[PBEsol on HSE06 geometries] rutile SnO2 in No. 136, niobium-zinc pair (Nb_Sn–Zn_Sn), charge 0, spin 1/2, about Cs symmetry, nucleus: Sn with 6 O at 2.00 to 2.17 Å, 2.17 Å from the atom with the most spin: local spin population from Voronoi analysis = -0.006 electrons
[HSE06] polar orthorhombic HfO2 in No. 29, carbon-silicon pair (C_O–Si_Hf), charge -1, spin 1/2, on the O site with 4 Hf at a mean 2.18 Å, about C1 symmetry, nucleus: Si with 3 O at 1.68 to 1.74 Å and 1 C at 1.86 Å, part of the defect, 1.86 Å from the atom with the most spin (remark: this charge is never the stable one; the electron may be partly the host's own): local spin population from Voronoi analysis = 0.002 electrons, local s-channel spin population (PAW-sphere projection) = -0.005 electrons, p-projected spin magnetization within the atom's PAW sphere = -0.004 electrons, integrated d spin density inside the atomic PAW sphere = 0.004 electrons
[DD-PBE0 on HSE06 geometries] β-Si3N4 in P63/m, Si on N's site next to Ti on Si's site, charge +3, spin 1, on the N site with 3 Si at a mean 1.74 Å, about Cs symmetry, nucleus: Si with 4 N at 1.70 to 1.76 Å, 2.8 Å from the atom with the most spin: local spin population from Voronoi analysis = 0.009 electrons
[PBEsol on HSE06 geometries] Ge, gallium-nitrogen pair (Ga_Ge–N_Ge), at the measured lattice, charge -1, spin 1/2, about C3v symmetry, nucleus: Ge with 4 Ge at 2.45 to 2.47 Å, 6.36 Å from the atom with the most spin, mean of 6 alike (remark: the cell is far too small for this state; sensitive to the k-mesh): local spin population from Voronoi analysis = 0.011 electrons
[DD-PBE0 on HSE06 geometries] MgO, manganese substitutional on magnesium (Mn_Mg), charge +1, spin 2, about D4h symmetry, nucleus: Mn with 6 O at 1.98 to 2.17 Å, part of the defect and with the most spin: local spin population from Voronoi analysis = 3.795 electrons
[DD-PBE0 on HSE06 geometries] 4H-SiC in No. 186, titanium-carbon pair (Ti_Si–C_i), 4H polytype, charge +1, spin 1/2, on the quasi-cubic site of Si, about Cs symmetry, nucleus: Ti with 6 C at 1.98 to 2.59 Å, part of the defect, 2.31 Å from the atom with the most spin (remark: this charge is never the stable one): local spin population from Voronoi analysis = 0.285 electrons
[r²SCAN on HSE06 geometries] ordered Hf0.5Zr0.5O2 in No. 7, lanthanum-tungsten pair (La_Hf–W_Hf), polar orthorhombic phase, Hf and Zr in alternate (001) planes, charge -1, spin 1, about C1 symmetry, nucleus: La with 8 O at 2.23 to 2.92 Å, part of the defect, 3.68 Å from the atom with the most spin: local spin population from Voronoi analysis = 0.005 electrons
[PBEsol on HSE06 geometries] baddeleyite (ZrO2), osmium substitutional on zirconium (Os_Zr), charge -1, spin 1/2, about C1 symmetry, nucleus: Zr with 7 O at 2.06 to 2.26 Å, 3.19 Å from the atom with the most spin: local spin population from Voronoi analysis = 0.001 electrons
[PBEsol on HSE06 geometries] GaN, calcium-indium pair (Ca_Ga–In_Ga), charge +1, spin 1, about Cs symmetry, nucleus: Ga with 4 N at 1.93 to 1.95 Å, 4.67 Å from the atom with the most spin, mean of 2 alike: local spin population from Voronoi analysis = 0.003 electrons
[DD-PBE0 on HSE06 geometries] alpha-quartz SiO2 in P3221, Os on Si's site, charge +2, spin 1, about C2 symmetry, nucleus: Si with 4 O at 1.58 to 1.72 Å, 3.27 Å from the atom with the most spin, mean of 2 alike (remark: the ground state is unsure): local spin population from Voronoi analysis = 0.004 electrons
[DD-PBE0 on HSE06 geometries] hexagonal La2O3 in No. 164, iron substitutional on lanthanum (Fe_La), charge +1, spin 3, about Cs symmetry, nucleus: La with 7 O at 2.32 to 2.73 Å, 3.38 Å from the atom with the most spin, mean of 2 alike: local spin population from Voronoi analysis = 0.000 electrons
[HSE06] hafnon (HfSiO4), germanium substitutional on hafnium (Ge_Hf), charge +1, spin 1/2, about C1 symmetry, nucleus: Hf with 8 O at 2.06 to 2.37 Å, 2.16 Å from the atom with the most spin: local spin population from Voronoi analysis = -0.011 electrons, p-projected spin magnetization within the atom's PAW sphere = -0.001 electrons, integrated d spin density inside the atomic PAW sphere = -0.011 electrons